DFT results

tetragonal PdCoFe2 (space group P4/mmm), +3% [100]/[001] shear strain / r2SCAN meta-GGA / computed VBM–CBM gap 0.00 eV
trigonal GeBiSb3Te7 (space group P3m1), +1.5% biaxial strain in (0001), no Poisson relaxation / rev-vdW-DF2 / computed VBM–CBM gap 0.18 eV
TaNbS5 (space group Pmm2) / rSCAN / computed VBM–CBM gap 1.08 eV
monoclinic In8N7Sb (space group Cm) / HSE06 hybrid DFT / computed VBM–CBM gap 0.00 eV
InGaS2 (space group R3m), on the lattice of InGaSe2 / PBE+D3(BJ) / computed VBM–CBM gap 0.49 eV
Ba2TiSnO6 (space group P4/mmm), -1% biaxial strain in the (001) plane / r2SCANh / computed VBM–CBM gap 3.08 eV
rhombohedral ordered Ge2.5Si0.5N4 (space group R-3m), -2.4% biaxial strain in (0001), no Poisson relaxation / PBE0@PBE / computed VBM–CBM gap 4.21 eV
ZrMoC2 (space group R-3m) / r2SCAN meta-GGA / computed VBM–CBM gap 0.00 eV
trigonal ordered Ge0.125Si0.875C (space group P3m1), +2% [0001] uniaxial strain / PBE0@PBE / computed VBM–CBM gap 3.42 eV
CaMgNH (space group I-4m2) / PBE0@PBE / computed VBM–CBM gap 3.26 eV
orthorhombic Sn2PbBaO6 (space group Pmm2) / HSE06@PBE / computed VBM–CBM gap 2.22 eV
Rb5AuSe3 (space group P-62m) / r2SCAN0 / computed VBM–CBM gap 2.22 eV